Simulation summary

Sc2PdGa8 intermetallic in P4/mmm, no. 123 was studied in DFT-r2SCAN, where its shear modulus equals 38.5 GPa, its Young's modulus equals 101 GPa, its Poisson ratio equals 0.31, its density equals 6.67 g/cm³, its hydrostatic bulk modulus equals 89.4 GPa and its universal anisotropy index equals 0.40.